Calculated properties

Formula, Case, Method, Remark, Share of the named motion in the band [%]
"hydroxylated α-cristobalite SiO2(101) (single silanols, 4.9 OH/nm²)", "band of the skeletal bend at CH bonded to two C and Ru (mixed with the antisymmetric Ru-C stretch of CH bonded to two C and Ru; the lower in wavenumber of 2 such; one mode per cell) at the reacting site before the step O-Ru(EtCp)* + N2H4 → O-Ru(NHNH2)* + EtCpH (earlier: Ru(EtCp)(dmpd) binds at O-H and loses dmpd as Hdmpd; dmpd = 2,4-dimethylpentadienyl), A_cell = 1.6 nm²", r²SCAN+rVV10, -, 54
a-InGaZnO4 terminated by OH at an areal density of 6.9 nm⁻², "band of the umbrella of SiH3 bonded to O (mixed with the antisymmetric deformation of SiH3 bonded to O; one mode per cell) at the reacting site after the step O-H* + SiH3(NiPr2) → O-SiH3* + HNiPr2, A_cell = 1.2 nm²", r²SCAN+rVV10, "one small patch, and a learned potential made the glass; the product may have lower forms", 74